BaMgNiF7 [P21/c] by DFT-HSE06 -> maximum absolute local magnetic moment on Ni (atomic-sphere integration) 0.85 μB
USrRbCl₆ [P3̄1c, No. 163] by r²SCAN+U -> ΔE_f -2.44 eV atom⁻¹